Calculated properties

formula & symmetry & case & functional & result \\
\hline
ThSnN & P4/nmm, tetragonal & - & r2SCAN+rVV10 & shear modulus 34 GPa; Young's modulus 88 GPa \\
GeSbSe & C2/m & - & rev-vdW-DF2 & density 5.34 g/cm³; energy above competing phases 110 meV/atom; states at Fermi level 0.05 per eV per atom \\
TcAlGe & I4mm, tetragonal & temperature: 300 & Boltzmann equation in r2SCAN & mean lattice thermal conductivity in r2SCAN at 300 K 19.4 W/(m K); lattice thermal conductivity in its worst direction at 300 K by the Boltzmann equation in r2SCAN 15.11 W/(m K); ratio of the best direction's lattice thermal conductivity to the worst's at 300 K by the Boltzmann equation in r2SCAN 1.42; mean width of the phonons, as a share of their frequency, at 300 K by the Boltzmann equation in r2SCAN 0.54 %; share of the lattice thermal conductivity that is tunnelling between modes at 300 K by the Boltzmann equation in r2SCAN 0.47 % \\
ScTi₄N₅ & R3̄m, rhombohedral & - & r2SCAN meta-GGA & volume 9.8 Å³ per atom \\